MoCaO$_3$(001) surface (space group P2$_1$/c, monoclinic) (terminated by 2 O over Ca, from the bulk band edges) was studied in HSE06, where its ionization potential (IP) equals 4.71 eV.
Within r2SCAN+rVV10, the (132) surface of Cd4BeTe5 (space group I-4) (ending in Te over Cd4BeTe3, from the bulk band edges) is found to have an ionization potential (IP) of 5.53 eV.